Calculated properties

r²SCAN+rVV10 run on CO/diamond(111) with 1 ML of H atop the surface C atoms, non-dissociative adsorption, θ = 1.14 nm⁻² (remark: not checked against measurements) finished: adsorption energy (negative if bound) = -0.10 eV
rev-vdW-DF2//r²SCAN+rVV10 run on trimethylsilyl chloride adsorbed on the bare (110) surface of GaSb, non-dissociative adsorption, θ = 0.63 nm⁻² (remark: the same calculation in r2SCAN+rVV10 missed its lab check) finished: adsorption energy (negative if bound) = -0.47 eV
HSE06-D3//r²SCAN+rVV10 run on CH4 adsorbed on chlorinated α-Al2O3(0001), with 5.1 terminal Cl and 5.1 bridging OH per nm², coverage 0.73 per nm², intact (remark: not checked against measurements) finished: adsorption energy (negative if bound) = -0.11 eV
r²SCAN+rVV10//rev-vdW-DF2 run on SiH3CH3 adsorbed on Si-terminated IrSi(011) (axes b < a < c) precovered with 8.9 CH3 per nm², slab cell with a surface area of 1.57 nm² (remark: the same calculation in rev-vdW-DF2 missed its lab check on clean surfaces; the layer rearranges into a lower form than its reference) finished: adsorption energy E_ads (negative = bound) = -0.27 eV
RPBE run on OH on clean Ni(100), non-dissociative adsorption, θ = 1.04 nm⁻² (remark: the same calculation in r2SCAN+rVV10 missed its lab check) finished: adsorption energy (negative if bound) = -3.02 eV
RPBE-D3//r²SCAN+rVV10 run on AlEt3 adsorbed on hydroxylated bixbyite In2O3(111), with 3.4 bridging OH per nm², coverage 0.56 per nm², intact (remark: not checked against measurements; counts from the monomer, though the vapour can be largely dimers; at best metastable, as a reacted form is lower in r2SCAN+rVV10) finished: adsorption energy (negative if bound) = -1.70 eV
rev-vdW-DF2//r²SCAN+rVV10 run on Zr(NMe2)4 adsorbed on bare α-quartz SiO2(0001), closed by siloxane bridges, coverage 0.70 per nm², intact (remark: not checked against measurements) finished: adsorption energy (negative if bound) = -0.55 eV
HSE06-D3//r²SCAN+rVV10 run on NO adsorbed on GaN(0001), with NH2 on three in four of the top Ga atoms and NH3 on the rest, coverage 0.95 per nm², intact (remark: not checked against measurements; the slab has an unscreened polarization field) finished: adsorption energy (negative if bound) = -0.13 eV
r²SCAN+rVV10 in VASP run on O2 adsorbed on bare W-terminated WC(0001), non-dissociative adsorption, θ = 1.14 nm⁻² (remark: this method missed its lab check; may be in another magnetic state; at best metastable, as a reacted form is lower in r2SCAN+rVV10) finished: adsorption energy (negative if bound) = -0.85 eV
r²SCAN+rVV10 run on (EtCp)2Ru/Ta(110), bare surface, non-dissociative adsorption, θ = 0.81 nm⁻² (remark: this method missed its lab check; partly dissociated, with a bond stretched by over 18%; at best metastable, as a reacted form is lower in r2SCAN+rVV10) finished: adsorption energy (negative if bound) = -4.30 eV
RPBE//rev-vdW-DF2 run on Al(CH3CH(CH2)CH3)Cl2 adsorbed on Al/Ru-terminated RuAl(110) (remark: the same calculation in rev-vdW-DF2 missed its lab check) finished: adsorption energy E_ads (negative = bound) = -0.98 eV, formation energy relative to Al(s), CH4(g), HCl(g) and H2(g) = 0.08 eV
optB88-vdW//rev-vdW-DF2 run on Zn(C2H5)2 adsorbed on a Ru(0001) slab already carrying 3.1 Me-amd per nm², 1.59 nm² cell, Me-amd: N,N'-dimethylacetamidinate (remark: the same calculation in rev-vdW-DF2 missed its lab check on clean surfaces) finished: adsorption energy E_ads (negative = bound) = -0.83 eV